| Formula | Space group | Case | Theory | Remark | Result | experimental value |
|---|---|---|---|---|---|---|
| MgTiO3 | R32 | R32 order with 12% unlike pairs | hybrid DFT (HSE06) | - | formation energy -2.96 eV/atom | MgTiO3 (R-3): formation enthalpy -1576.2 kJ/mol |
| monoclinic C7H8Cl2O4 | C2, #5 | - | HSE06+D3 | - | mean electron effective mass 4.76 m_e | - |
| LaPt2Ga | P63/mmc | - | DFT (r2SCAN) | doubtful | density of states within about 0.2 eV of the Fermi level 0.460 states/eV per atom | - |
| tetragonal HfRh | P4/mmm, #123 | on the lattice of TaRh | DFT (r2SCAN) | - | elastic Debye temperature 247.8 K | unstrained HfRh (phase not stated): Debye temperature 270 K (calorimetric, annealed 3 h at 1600 °C, low-temperature specific heat) |
| zinc-blende MgSe | F-43m, #216 | - | GLLB-SC | - | mean electron effective mass 0.24 m_e | - |
| trigonal CsTlZn2P2 | P-3m1, #164 | - | DFT (LDA) | - | shear modulus (Hill average) 28.39 GPa; Young's modulus (Hill average) 71.40 GPa; elastic constant C11 117.0 GPa; elastic constant C12 43.67 GPa; elastic constant C13 21.24 GPa; elastic constant C33 63.70 GPa | - |
| orthorhombic MnB4 | Pnnm, #58 | +1% biaxial strain in the (100) plane | DFT-PBEsol | - | lattice constant a 4.553 Å; lattice constant b 5.391 Å; lattice constant c 2.949 Å; density 4.504 g/cm³; mean distance to the nearest neighbour 1.783 Å; shortest distance from B to its first shell of neighbours 1.725 Å | unstrained MnB4 (C2/m): density 4.45 g/cm³ (X-ray density) |
| TiCuAgF8 | P3m1 | at 16 GPa | DFT (LDA) | doubtful | net magnetic moment 0.00 μB/atom | - |